Calculated properties

MnWN2 (space group #194) by WC (remark: doubtful) => spin polarisation near the Fermi level -8.68 %
C2H7N3O2 (space group P-1) by r²SCAN+D4 => effective mass of electrons 3.25 m₀
MnFe4Pt3Pd4 (space group Pmmm) by PBEsol (remark: not the ground state; doubtful: it relaxed to a cell whose proportions differ from the given one's by over 8%) => bulk elastic modulus 197 GPa
CaSnS2 (space group #166) by LDA (remark: doubtful: it includes the strain energy of another functional's geometry) => relative energy vs. P4/mmm ordering 49.37 meV per atom
InCdCrBr6 (space group #149) by r²SCAN => largest single-site spin moment (m_max) 2.836 μ_B
Ga2BPAs2 (space group Imm2) by SOGGA11-X => theoretical smallest direct gap 3.176 eV
IrRu6 (space group #166) by GAM => electronic density of states near the Fermi level (within about 0.2 eV) 1.094 states/eV per atom
TaMnRh6 (space group P4/mmm) by SevenNet-l3i5 (machine-learned potential) (remark: without LO-TO splitting) => highest optical phonon frequency at Γ 211 1/cm